In3GaAl2Sb6 (Cm)
functional: GGA-PBEsol
shear modulus (Hill average): 24.48 GPa
Young's modulus (Hill average): 62.62 GPa
highest zone-centre vibration of the computed cell: 304.9 cm⁻¹
energy of mixing from Ga2AlSb3 and In2AlSb3 in the Cm structure: -0.474 meV/atom
Poisson's ratio (Hill average): 0.279
Vickers hardness (empirical estimate): 3.697 GPa

MgHg4STe4 (I-4m2), ε_biax = +0.75% in the (001) plane
functional: MACE-MPA-0 (machine-learned potential)
remark: without LO-TO splitting
highest zone-center phonon frequency: 236 cm-1

NiAl2S4 (C2/m)
functional: BEEF-vdW
formation energy: -0.88 eV/atom

InI (Cmme)
functional: TASK
density of states within about 0.2 eV of the Fermi level: 0.492 states/eV per atom
mean Fermi velocity: 3.984 10⁵ m/s

TlInCd2F4Cl2 (I4mm)
functional: rVV10
hole mass (harmonic mean over directions): 0.870 m_e
shear modulus (Hill average): 9.65 GPa
Young's modulus (Hill average): 26.69 GPa
highest zone-centre vibration of the computed cell: 401.2 cm⁻¹
energy of mixing from TlCdF2Cl and InCdF2Cl in the P4mm structure: 0.084 meV/atom
Poisson's ratio (Hill average): 0.383

Mg2ZnIn (Cmmm), constrained to the Mg2AuIn lattice
functional: DFT-LDA
remark: doubtful
mean Fermi velocity: 9.881 10⁵ m/s

Ce6IrO12 (R-3)
functional: r²SCAN
formation energy: -3.31 eV/atom

WMoO6 (R3m)
functional: N12
lowest optical phonon at the zone centre (negative if imaginary): 36.96 cm⁻¹
mean electronic relative permittivity: 5.533
long-wavelength refractive index (mean over directions): 2.352

Rb2KWS4 (I-42m)
functional: GGA-PBEsol
volume: 29.8 Å³/atom

MgHfIrTl (F-43m)
functional: r²SCAN
calculated smallest direct gap: 1.180 eV

LaLuCu2O4 (P-3m1)
functional: GGA-PBEsol
remark: without LO-TO splitting
highest zone-center phonon frequency: 721 cm-1

TiPd2 (I4/mmm), under uniaxial strain of +3% in the [100] direction
functional: DFT-LDA
volume: 14.4 Å³/atom

CaAu2AgZn2 (P-3m1)
functional: r²SCAN+rVV10
formation energy: -0.43 eV/atom

AgZn2BO4 (I-42m)
functional: PET-OMat-S (machine-learned potential)
elastic constant C44: 55.90 GPa
Poisson's ratio (Hill average): 0.357
longitudinal speed of sound in a polycrystal: 5.817 km/s
transverse speed of sound in a polycrystal: 2.743 km/s
elastic Debye temperature: 415.5 K

Li2CaSiSe4 (I-4)
functional: DFT-LDA
calculated smallest direct gap: 2.531 eV

BaHfRuAs2 (I-4m2), constrained to the BaTaRuAs2 lattice
functional: r²SCAN
mean distance to the nearest neighbour: 2.763 Å
mean distance from the Hf site to its 8 nearest neighbours: 2.711 Å

Mg2Hg2S3Se (R3m), -3% biaxial strain parallel to (11-20), zero out-of-plane strain
functional: HISS
calculated band gap: 1.59 eV

Si7C (Pmm2), under uniaxial strain of -1.2% in the [010] direction
functional: mBEEF
calculated band gap: 0.00 eV

K3Ag3As2 (R-3m)
functional: PET-MAD-S 1.6 (machine-learned potential)
formation energy: -0.44 eV/atom

V2In (I4/mmm)
functional: PET-MAD-S 1.6 (machine-learned potential)
elastic constant C44: 95.53 GPa
Poisson's ratio (Hill average): 0.303
longitudinal speed of sound in a polycrystal: 5.481 km/s
transverse speed of sound in a polycrystal: 2.914 km/s
elastic Debye temperature: 386.4 K

HfAuIn (Cmcm)
functional: optB86b-vdW
density of states within about 0.2 eV of the Fermi level: 0.412 states/eV per atom

Ruddlesden-Popper Ba2ZrO4, [110], [001] shear strain component = +6.75%
functional: TASK
calculated band gap: 4.23 eV

NaCO3 (R-3c)
functional: r²SCAN
remark: without LO-TO splitting
highest zone-center phonon frequency: 1447 cm-1

AgSbF6 (R-3), at 3 GPa
functional: AK13
mean electronic relative permittivity: 2.260
long-wavelength refractive index (mean over directions): 1.503